tetragonal (P42/nmc) HfO2 with Ag on 6.25% of the cation sites and compensating vacancies on 4.69% of the O sites, stress-free, one quasi-random Hf30Ag2O61 cell / r2SCAN+rVV10 (remark: not checked against measurements; the tetragonal cell is distorted, and is tetragonal only on average) / Hill bulk modulus, BH 212 GPa / VRH shear modulus 79 GPa
(Ge, Ti)-codoped t-ZrO2 (P42/nmc) with dopants on 6.25% and 6.25% of cation sites, respectively, 0 GPa, Zr28Ge2Ti2O64 quasirandom supercell, single configuration / r2SCAN+rVV10 (remark: not checked against measurements) / Hill bulk modulus, BH 183 GPa / VRH shear modulus 46 GPa
ZrO2:Ce in the polar orthorhombic phase at 12.5% cation substitution, the dopants filling adjacent (100) cation planes in turn, no applied stress or strain, modeled with a Zr28Ce4O64 cell / PBEsol (remark: not checked against measurements) / Hill bulk modulus, BH 199 GPa / VRH shear modulus 95 GPa
cation-codoped polar orthorhombic HfO2 containing Sr (3.12% of cation sites) and Ta (6.25% of cation sites), 0 GPa, Hf29Ta2SrO64 quasirandom supercell, single configuration / HSE06 (remark: not checked against measurements) / Hill bulk modulus, BH 210 GPa / VRH shear modulus 113 GPa
polar orthorhombic (Pca21) ZrO2 with Y on 6.25% of the cation sites and W on 3.12% of the cation sites, stress-free, one quasi-random Zr29Y2WO64 cell / HSE06 (remark: not checked against measurements) / Hill bulk modulus, BH 189 GPa / VRH shear modulus 102 GPa
cation-codoped polar orthorhombic HfO2 containing La (12.5% of cation sites) and Mo (6.25% of cation sites), 0 GPa, Hf26La4Mo2O64 quasirandom supercell, single configuration / PBEsol (remark: not checked against measurements; uncertain, as one strain is very soft) / Hill bulk modulus, BH 175 GPa / VRH shear modulus 82 GPa
cation-codoped polar orthorhombic HfO2 containing Ba (6.25% of cation sites) and Ta (12.5% of cation sites), 0 GPa, Hf26Ta4Ba2O64 quasirandom supercell, single configuration / PBEsol (remark: not checked against measurements) / Hill bulk modulus, BH 186 GPa / VRH shear modulus 96 GPa
polar orthorhombic HfO2 (space group 29) with cation-site K at 6.25% and compensating O vacancies on 4.69% of the O sublattice, 0 GPa, Hf30K2O61 quasirandom supercell, single configuration / r²SCAN (remark: not checked against measurements; the polar phase is strongly distorted) / Hill bulk modulus, BH 180 GPa / VRH shear modulus 90 GPa
polar orthorhombic Hf0.5Zr0.5O2 whose cation sites are 6.25% La and 6.25% Y, with 3.12% of the O sites vacant to compensate, 0 GPa, Hf14Zr14La2Y2O62 quasirandom supercell, single configuration / LDA (remark: not checked against measurements) / Hill bulk modulus, BH 219 GPa / VRH shear modulus 90 GPa
polar orthorhombic (Pca21) Hf0.5Zr0.5O2 with Se on 1.56% of the anion sites, stress-free, one quasi-random Hf16Zr16O63Se cell / r²SCAN (remark: not checked against measurements) / Hill bulk modulus, BH 208 GPa / VRH shear modulus 106 GPa
polar orthorhombic (Pca21) HfO2 with Mg on 6.25% of the cation sites and Nb on 12.5% of the cation sites, stress-free, one quasi-random Hf26Nb4Mg2O64 cell / LDA (remark: not checked against measurements) / Hill bulk modulus, BH 221 GPa / VRH shear modulus 112 GPa
Hf0.75Zr0.25O2:Si (Pca2₁, Si on 6.25% of cation sites), 0 GPa, Hf23Zr7Si2O64 quasirandom supercell, single configuration / HSE06 (remark: not checked against measurements; uncertain, as one strain is very soft) / Hill bulk modulus, BH 145 GPa / VRH shear modulus 67 GPa